DFT results

HSE06 gives ordered Ga$_{0.2}$Al$_{0.8}$As(1 0 0) surface in I$\bar{4}$m2, tetragonal (slab thickness = 6.0 Å) a mean distance to the closest neighbouring atom of 2.441 Å, a film thickness measured between the outermost atomic centers of 4.487 Å and a shortest interatomic distance d$_{min}$ of 2.422 Å.
HSE06 gives NiCoFeMn(1 0 0) surface in I$\bar{4}$m2, tetragonal (slab thickness = 5.2 Å) a N(E) within ~0.2 eV of E$_F$ of 0.189 states/eV per atom, an electron spin polarization in an energy window around E$_F$ of 31.39 % and a largest atomic spin magnetic moment of 4.210 μB.
WC predicts that Al$_2$ZnTe$_4$ in P$\bar{4}$2m, tetragonal has a theoretical largest spacing between adjacent energy levels near the Fermi level of 1.534 eV and a theoretical gap between the highest occupied and lowest unoccupied levels of 1.534 eV.
r2SCAN gives HfTiN2 in R3m a N(E) within ~0.4 eV of E$_F$ of 0.367 states/eV per atom.